DFT results

* alpha-calcium difluoride, substitutional nickel impurity at the calcium site (NiCa): DD-RSH-CAM (remark: this charge state isn't settled) distance from the Ni atom to its nearest neighbour, F (charge 0) 2.11 Å, displacement of the Ni atom from the lattice site (charge 0) 0.00 Å, distance from the Ni atom to its nearest neighbour, F (charge -1) 2.02 Å, displacement of the Ni atom from the lattice site (charge -1) 1.06 Å, distance from the Ni atom to its nearest neighbour, F (charge -3) 2.19 Å, displacement of the Ni atom from the lattice site (charge -3) 1.05 Å
* bare Mo(110), reaction MoOCl4 → MoOCl3* + Cl* at a full inhibitor layer of 3-hexyne (bound by hexyne → C6H9* + ½ H2; 3.3 per nm²), 1.54 nm² cell, gas at 10 Pa: transition-state theory on optB88-vdW//r²SCAN+rVV10 (remark: not checked against measurements; a product has no bond to the surface, and might desorb; the adsorbed precursor is ionized, so this holds only at about one per cell; the product can fall back, so it assumes a further step that takes 1 s; with estimated vibrations) log10 of the net rate per site in s⁻¹, ignoring competing reactions (250 °C) 4.1, log10 of the net rate per site in s⁻¹, ignoring competing reactions (400 °C) 0.7, log10 of the net rate per site in s⁻¹, ignoring competing reactions (550 °C) -1.9
* bare RuAl(110), Cl atom (bonded to Al and 2 Ru of the surface; one of 2 alike) of reacted NbCl5 (split into Cl3Nb (on Al and Ru) and 2 × Cl (on Al and Ru)), coverage 1.00 per nm²: PBEsol ΔSCF on r²SCAN+rVV10 geometries (remark: its lab check passed, but had no case like this; other products may be lower) core-level Cl 2p3/2 binding energy (from the Fermi level, calibrated to one measured line) 198.92 eV
* wurtzite beryllium monoxide (space group P6<sub>3</sub>mc), cobalt in an interstitial position (Co<sub>i</sub>): DD-RSH-CAM (remark: a lower state may be missing; a further charge may be stable; this method missed its lab check) highest stable charge 3 e, lowest stable charge -3 e
* free-standing (001) slab of polar orthorhombic (Pca21) HfO<sub>2</sub> with 6 cation layers, polar axis c, with 1 H2O taken up on each face per 26 Å² cell, faces named by its polarization as cut: r²SCAN+rVV10 (remark: not checked against measurements; the film left that phase as it relaxed, and what it became depends on the search) excess stress per face along the cell's 5.01 Å edge (positive if tensile) -8.46 N/m, excess stress per face perpendicular to the cell's 5.01 Å edge (positive if tensile) -4.46 N/m, magnitude of the shear excess stress per face along the cell's 5.01 Å edge 0.25 N/m
* aqueous cleavage of the Ti-N bond of Ti(NH2)3-NHTi(NH2)3 (a cluster model of a nitrogen-rich nitride of Ti) by F⁻, 3 further explicit waters, etchant at 1 mol/L, a path on which the metal first binds the new group: ωB97M-V/SMD//B3LYP-D4 (remark: this method missed its lab check; includes the metal's uptake of water; the metal may hold too few waters; forms with a further bridge, which can be much lower, were left out) Gibbs energy of the reactant complex relative to the separated reactants (25 °C) -262.9 kJ/mol, Gibbs energy of the first transition state relative to the separated reactants (Ti-F forms, 25 °C) -249.8 kJ/mol, Gibbs energy of the intermediate relative to the separated reactants (with the bond whole and a new group other than water on the metal, 25 °C) -303.3 kJ/mol, Gibbs energy of the product complex relative to the separated reactants (25 °C) -289.9 kJ/mol
* CNH* ⟶ CN* + H* at the Si-terminated (011) facet of IrSi (lattice constants b < a < c): rev-vdW-DF2 (remark: this method missed its lab check) activation barrier from the adsorbed reactant 1.25 eV
* nickel monosilicide (NiSi) (space group Pnma), interstitial manganese diffusion, axes b < a < c: optB86b-vdW on r²SCAN geometries (remark: not checked against measurements) migration barrier (along [010]) 2.51 eV, migration barrier (within the (100) plane) 2.95 eV, upper bound on the migration barrier (in all three dimensions) 3.02 eV, solution energy at the highest saddle (against bulk Mn) 3.57 eV, energy of the true interstitial above the lowest form, where it takes a host atom's site 1.17 eV, migration barrier as a true interstitial, never resting on a host atom's site 1.77 eV
* Mo/o-Hf<sub>0.5</sub>Zr<sub>0.5</sub>O<sub>2</sub>/Mo stack in short circuit ((001)-oriented Pca2_1 film, (110)-oriented metal), 8 cation planes thick, ordered alloy, bcc Mo strained to fit the film, abrupt single-domain model, polarization counted from cubic fluorite, with 1/2 F added for each outermost cation at its top interface, polarized away from the top interface: RPBE on r²SCAN+rVV10 geometries (remark: not checked against measurements) out-of-plane electric field in the film (negative if it opposes the polarization) 0.6 MV/cm
* CH<sub>3</sub>C(CH<sub>3</sub>)NH adsorbed on the Al-terminated Al<sub>3</sub>Ta(110) surface: detailed balance with unit sticking on r²SCAN+rVV10//rev-vdW-DF2 (remark: the same calculation in rev-vdW-DF2 missed its lab check on binding energies) log10 of the desorption rate constant in s⁻¹ (200 °C) 3.2, log10 of the desorption rate constant in s⁻¹ (300 °C) 5.5, log10 of the desorption rate constant in s⁻¹ (400 °C) 7.1
* gas-phase reaction Ta(NtBu)(NEt2)3 + SiH4 → Ta(NtBu)H(NEt2)2 + SiH3(NEt2): ωB97M(2)//PBE0-D3(BJ) (remark: not checked against measurements) reaction enthalpy at 298 K 54.6 kJ/mol
* amorphous-phase InGaZnO<sub>4</sub>, O atom (bonded to 2 Ga and 1 Zn; 3.32 Å from the defect) at an O vacancy holding one H (charge -1; as H on metal; the missing O was bonded to 2 In and 1 Ga; nearest metals In at 1.9 Å, In at 2.5 Å, Ga at 3.1 Å, Ga at 3.7 Å and Ga at 3.8 Å): LAK on r²SCAN geometries (remark: such values missed their lab check; a learned potential made the glass; it may ionize in a larger cell; metals trap two of the electrons, and in HSE06 such forms are almost never as stable as charge +1; the sign means little, as η is near 1) quadrupole coupling C_Q of ¹⁷O -4.72 MHz
* Cl* + Si<sub>3</sub>H<sub>8</sub>* → HCl* + SiH<sub>3</sub>SiH<sub>2</sub>SiH<sub>2</sub>* on Si-terminated Mo<sub>3</sub>Si(110): harmonic transition-state theory on rev-vdW-DF2 (remark: this method missed its lab check on barriers) log10 of the forward rate constant in s⁻¹ (200 °C, per site at unit coverages) 1.7, log10 of the forward rate constant in s⁻¹ (300 °C, per site at unit coverages) 3.6, log10 of the forward rate constant in s⁻¹ (400 °C, per site at unit coverages) 5.0
* CaCu2Si2 (space group I4/mmm), (101) top surface, current along [010], single crystal with fully diffuse surfaces: r²SCAN + a Boltzmann size-effect model (remark: not checked against measurements; its bulk resistivity comes from a calculation that missed its lab check) thin-film resistivity at 295 K (5 nm thick) 24.2 μΩ cm, thin-film resistivity at 295 K (10 nm thick) 17.0 μΩ cm, thin-film resistivity at 295 K (20 nm thick) 13.1 μΩ cm
* α-Al2O3 (space group R-3c), As on O's site, charge -1: r2SCAN Bader charge of Al (mean over 2 atoms 2.1 Å from the defect's centre) 2.43 e, Bader charge of Al (mean over 2 atoms 2.2 Å from the defect's centre) 2.45 e, Bader charge of O (mean over 6 atoms 2.8 Å from the defect's centre) -1.68 e, Bader charge of O (mean over 4 atoms 2.9 Å from the defect's centre) -1.69 e, Bader charge of O (one atom 3.0 Å from the defect's centre) -1.69 e
* reaction Ru(C2H5)Cp(CO)2* → Ru(cyclo[CCHCHCHCH])(C2H5)(CO)2* + H* on Ru(10-15) precovered with 8.9 NH per nm², 1.69 nm² cell: RPBE//rev-vdW-DF2 (remark: the reactant is unbound in this method, so this means little) activation barrier from the adsorbed reactant 1.05 eV